First-principles data

formula, symmetry, case, method, remark, E_vac − E_CBM [eV]
MoPtS3Se, Pm, "sheet, 2 layers", r2SCAN+rVV10, doubtful, 5.59
ZnSiN2, "R3m, No. 160", "(11-20) surface plane, 9.2 Å film", GGA-PBE, -, 4.27